DFT results

| crystal | space group | case | method | remark | result |
|---|---|---|---|---|---|
| Sc2SbTe5 | C2/m | - | r2SCAN+rVV10 | - | V/N 31.6 Å3/atom |
| SnCo2NiO6 | C2/m | - | r2SCAN+U+rVV10 | the magnetic order is undecided | net spin moment 0.40 μB per atom |
| LaCu3O6 | P21/c | - | r²SCAN | - | theoretical density 5.90 g/cm3; cohesive energy E_c 4.68 eV per atom |
| NiMnTi2GeSi | Pmn21 | (120)-oriented surface | r2SCAN+rVV10 | - | surface formation energy 2.05 J m-2 |
| CoVP2 | P-3m1 | - | r²SCAN | - | ΔH_f -0.68 eV per atom |
| GdO | P4/mmm | - | r²SCAN | - | V/N 21.2 Å3/atom |
| PdK2H4 | I4/mmm | - | r²SCAN | - | ΔH_f -0.36 eV per atom |
| ScY3Si3 | Cc | - | r²SCAN | the magnetic order is undecided | net spin moment 0.15 μB per atom |
| Fe2P3O10Cl | C2 | - | r²SCAN | - | largest atom-resolved magnetic moment 3.79 μ_B; magnetic polarization J 0.00 T; energy of the lowest non-ferromagnetic order relative to the ferromagnetic state -28 meV per magnetic atom |
| Mo3HfO6 | P-1 | treated as non-magnetic | r²SCAN | - | calculated lowest direct bandgap 0.30 eV |
| AlCdSrF7 | Pnma | - | r²SCAN | - | ΔH_f -3.56 eV per atom |
| CuInO5As | P-1 | - | r2SCAN+rVV10 | - | V/N 12.3 Å3/atom |